Computed values

tetragonal SrTiO3 (I4/mcm), F on O's site, site 8h at 0.23 0.73 0
functional: HSE06
remark: further charges may be stable; By its imaginary polar vibration the perfect crystal would distort at 0 K, and these numbers are for the undistorted form
(+/0) CTL above the VBM: 3.39 eV
(+/0) CTL below the CBM: 0.00 eV

HfZrO$_4$ (Pc), Ga substituting for Hf complexed with Si substituting for Hf, ordered mixed crystal
functional: PBE0
(0/-) CTL above the VBM: 1.52 eV

HfZr$_3$O$_8$ (P1), O vacancy, site at 0.34 0.36 0.4, multiplicity 1, Wyckoff letter a
functional: r2SCAN with HSE06 band edges
remark: further charges may be stable
(-/2-) CTL above the VBM: 4.95 eV
(-/2-) CTL below the CBM: 0.59 eV

Y$_5$ScN$_6$ (C2/m), Co substituting for Sc
functional: r2SCAN with HSE06 band edges
remark: further charges may be stable
(+/0) CTL above the VBM: 0.33 eV
(+/0) CTL below the CBM: 0.74 eV
(0/-) CTL above the VBM: 0.63 eV
(0/-) CTL below the CBM: 0.44 eV

delafossite CuAlO$_2$ (R$\bar{3}$m), Cu on the Al site
functional: r2SCAN with HSE06 band edges
remark: further charges may be stable
(-/2-) CTL above the VBM: 3.09 eV
(-/2-) CTL below the CBM: 0.40 eV

MgGe2O5 (P-1), Al on Mg's site
functional: r2SCAN with HSE06 band edges
(+/0) CTL above the VBM: 4.63 eV
(+/0) CTL below the CBM: 0.03 eV

α-Al$_2$O$_3$ (R$\bar{3}$c), La substituting for Al complexed with a Cu interstitial defect
functional: r2SCAN
remark: La_Al–Cu_i(+2) is lower with its parts further apart
(3+/2+) CTL above the VBM: 0.60 eV
(2+/+) CTL above the VBM: 1.96 eV

MgHg3Te4 (P-43m), Mg vacancy
functional: HSE06
remark: further charges may be stable
(3+/2+) CTL above the VBM: 0.00 eV
(3+/2+) CTL below the CBM: 0.77 eV
(2+/0) CTL above the VBM: 0.21 eV
(2+/0) CTL below the CBM: 0.56 eV
(0/2-) CTL above the VBM: 0.42 eV
(0/2-) CTL below the CBM: 0.34 eV

InAl2P3 (Cc), C on P's site, site 4a at 0.11 0.42 0.37
functional: HSE06
(0/-) CTL above the VBM: 0.07 eV
(0/-) CTL below the CBM: 2.25 eV

tetragonal BiOCl, N substituting for O
functional: DD-RSH-CAM
(3+/2+) CTL above the VBM: 1.39 eV
(3+/2+) CTL below the CBM: 2.67 eV

BiNbO4 (P-1), N on O's site, site 2i at 0.42 0.45 0.23
functional: r2SCAN with HSE06 band edges
(3+/2+) CTL above the VBM: 0.67 eV
(3+/2+) CTL below the CBM: 3.18 eV

W$_7$MoSe$_{16}$ (P$\bar{6}$m2), F substituting for Se, Wyck. 6n, x/a = 0.5, y/b = 0.5, z/c = 0.37
functional: r2SCAN+rVV10 with HSE06 band edges
(+/0) CTL above the VBM: 0.60 eV
(+/0) CTL below the CBM: 0.89 eV
(0/-) CTL above the VBM: 1.42 eV
(0/-) CTL below the CBM: 0.07 eV